First-principles data

As vacancy near the As-terminated In₀.₅Ga₀.₅As(001)/Al₂O₃ interface, 9.7 Å from interface 1 toward the In₀.₅Ga₀.₅As bulk, top As-terminated (001) In₀.₅Ga₀.₅As/Al₂O₃ boundary, bonds to 2 Ga + 2 In
functional: HISS
remark: one site in one model; shallow levels aren't counted
stable charge across the gap of In0.5Ga0.5As: 1 e

interstitial H near the interface of pseudomorphic In0.5Ga0.5As on InP(001), 7.0 Å into the InP from interface 1, bonded to 1 P at charge +1, bonded to 1 In at charge -1
functional: HISS
remark: one site in one model; shallow levels aren't counted; its depth differs with its charge
stable charge across the gap of In0.5Ga0.5As: 1 e